At the BEEF-vdW on rev-vdW-DF2 geometries level, an ordered monolayer of the amine C10H6F17N (R-NH2 → RNH2*, R = 1H,1H,2H,2H-perfluorodecyl) on bare α-Al2O3(0001) (remark: this kind of calculation missed its lab check) shows an energetically most favorable coverage on a per-molecule basis (out of 2.04, 2.56 and 3.41) of 2.04 molecules/nm². At the r²SCAN+rVV10 on rev-vdW-DF2 geometries level, an ordered monolayer of the carboxylic acid C9H18O2 (R-COOH → RCOO* + ½ H2, R = octyl) on pristine Cu(111) (remark: this kind of calculation missed its lab check) shows an energetically most favorable coverage on a per-molecule basis (out of 3.64, 4.55 and 5.21) of 4.55 molecules/nm². According to optB88-vdW on rev-vdW-DF2 geometries, an ordered monolayer of the alcohol C18H38O (R-OH → RO* + ½ H2, R = octadecyl) on pristine W(110) (remark: this kind of calculation missed its lab check) has an energetically most favorable coverage on a per-molecule basis (out of 3.54, 4.04 and 4.72) of 3.54 molecules/nm². According to r²SCAN+rVV10 on rev-vdW-DF2 geometries, an ordered monolayer of the phosphonic acid C11H25O4P (R-PO(OH)2 → RPO3H* + H*, R = 11-hydroxyundecyl, H* on a surface anion) on bare (001)-oriented monoclinic WO3 surface (remark: this kind of calculation missed its lab check; at one density or more, protons moved, so the layer isn't quite the equation's product) has a surface coverage giving the lowest energy per molecule, out of 1.84 and 3.69 of 3.69 molecules/nm². According to rev-vdW-DF2, an ordered monolayer of the phosphonic acid C10H6F17O3P (R-PO(OH)2 → RPO3H* + H*, R = 1H,1H,2H,2H-perfluorodecyl, H* on a surface anion) on unmodified Cu2O (111) surface (remark: this kind of calculation missed its lab check; a non-stoichiometric surface may be more stable; at one density or more, includes a rearrangement of the surface; at one density or more, a proton has passed between the heads, so the equation gives their average form; at one density or more, protons moved, so the layer isn't quite the equation's product) has an energetically most favorable coverage on a per-molecule basis (out of 1.61, 2.15 and 3.23) of 3.23 molecules/nm². According to optB88-vdW on rev-vdW-DF2 geometries, an ordered monolayer of the thiol C18H38S (R-SH → RS* + ½ H2, R = octadecyl) on bare Pt(111) (remark: this kind of calculation missed its lab check) has an energetically most favorable coverage on a per-molecule basis (out of 3.75, 4.28 and 5) of 3.75 molecules/nm². According to BEEF-vdW on rev-vdW-DF2 geometries, an ordered monolayer of the thiol C4H10S (R-SH → RS* + ½ H2, R = butyl) on pristine Mo(110) (remark: this kind of calculation missed its lab check) has an energetically most favorable coverage on a per-molecule basis (out of 3.58, 4.09 and 4.77) of 3.58 molecules/nm². According to optB88-vdW on rev-vdW-DF2 geometries, an ordered monolayer of the phosphonic acid C10H6F17O3P (R-PO(OH)2 → RPO3H* + H*, R = 1H,1H,2H,2H-perfluorodecyl, H* on a surface anion) on bare (001)-oriented monoclinic HfO2 surface (remark: this kind of calculation missed its lab check; at one density or more, includes a rearrangement of the surface; at one density or more, protons moved, so the layer isn't quite the equation's product; at one density or more, the reference surface relaxed to a lower form) has an energetically most favorable coverage on a per-molecule basis (out of 1.9, 2.53 and 3.79) of 1.90 molecules/nm².